When a Rb-for-K substitution (site 1 of 2) in K2GeSe3 (space group P-1, triclinic) (substituted fraction x = 1/12) is calculated with HSE06, the computed widest band gap in the vicinity of the Fermi level is 2.682 eV and the computed energy separation between the highest filled and lowest empty states is 2.682 eV.